Computed values

Within r²SCAN ΔSCF on r²SCAN+rVV10 geometries, an N atom (in C5H9N2, which has no bond to the surface; bonded to 3 C; one of 2 alike) of reacted 1,3-dimethylimidazol-2-ylidene (turned into C5H9N2 (with H from the slab, with no bond to the surface)) on α-cristobalite SiO2(101) slab with single (Q3) silanols at a coverage of 4.9 nm⁻² (coverage 0.61 × 10¹⁴ cm⁻²) (remark: not checked against measurements; other products may be lower) is found to have a core-level N 1s binding-energy shift (relative to N bonded to 3 C in gaseous IMe) of 1.90 eV, an initial-state part of the N 1s shift (relative to N bonded to 3 C in gaseous IMe) of 2.55 eV and a final-state (screening) part of the N 1s shift (relative to N bonded to 3 C in gaseous IMe) of -0.65 eV.